Calculated properties

gaseous Rh(acac)2, name: bis(acetylacetonato)rhodium / ωB97M-V without VV10//ωB97X-D3(BJ) (remark: not checked against measurements) / mean static electronic polarizability ⟨α⟩ 26.9 Å^3